Simulation summary

With r²SCAN, we obtain for Ba2ZnMoO6 (Fm-3m) a volume of 13.3 Å³ per atom.
With r²SCAN, we obtain for cubic CdPdSb (F-43m) a shear modulus of 24 GPa and a Young's modulus of 66 GPa.
With r²SCAN, we obtain for tetragonal Ag3La5 (P4/mmm) (remark: the magnetic order is undecided) a largest atomic moment of 0.28 μB, a magnetisation of 0.00 T, a size of the spin polarisation at Fermi level of 0.00 % and a lead of parallel spins over the best other order of -3 meV per magnetic atom.
In experiments on SrCO3 (Pnma), the formation enthalpy is -290 kcal/mol, or -2.52 eV/atom (298 K). With the RPA on formation and cohesion (on r2SCAN's orbitals), we obtain for aragonite-type strontium carbonate a cohesive energy by the RPA of 5.67 eV per atom and a formation energy by the RPA of -2.47 eV per atom.
With r2SCAN+rVV10, we obtain for BiS (P-3m1) a formation energy of -0.34 eV per atom.
Calculations on tetragonal CaRbAs (P4/nmm) with r2SCAN+rVV10 yield a volume of 34.4 Å³ per atom.
Calculations on MgCu2-type Rh2Ba with r²SCAN yield a magnetic moment of 0.17 μB per atom.
Calculations on orthorhombic FeTaB3 (Cmcm) with r²SCAN yield a density of 10.22 g/cm³, an energy above competing phases of 37 meV/atom, a cohesive energy of 6.77 eV/atom and a states at Fermi level of 0.29 per eV per atom.
With r²SCAN, we obtain for tetragonal Ag2BaSiS4 (I-42m) a magnetic moment of 0.00 μB per atom.
Calculations on SrMg5Sn2 (Immm) with r²SCAN yield a shear modulus of 30 GPa and a Young's modulus of 71 GPa.
When As4S4 (P21/c) is measured, the density is 3.5 g/cm³. With r2SCAN+D4, we obtain for monoclinic tetraarsenic tetrasulfide (As4S4) (C2/c) a density of 3.50 g/cm³ and an energy above competing phases of -7 meV/atom.
Calculations on monoclinic Bi3PaBa2 (C2/m) with r²SCAN yield a shear modulus of 20 GPa and a Young's modulus of 52 GPa.
With GGA-PBEsol, we obtain for the (111) surface of YPtSb (F-43m) (remark: may be polar) a surface energy of 1.49 J/m².
Calculations on orthorhombic Cr2CdSe3S (Imm2) with r²SCAN yield a calculated band gap of 0.93 eV.
With r²SCAN, we obtain for monoclinic Ir5Mn(001) (C2/m) a surface energy of 2.32 J/m².
With spin-polarised G0W0 from HSE06 (with r2SCAN+U's spin-orbit coupling added), we obtain for Ni2GeO4 (Fd-3m) a splitting of the conduction edge between the spins by G0W0 from HSE06 with spin-orbit coupling of 0.00 eV, a band gap by G0W0 from HSE06 with spin-orbit coupling of 4.78 eV and a margin from the conduction edge up to the lowest empty d level by G0W0 from HSE06 with spin-orbit coupling of 0.90 eV.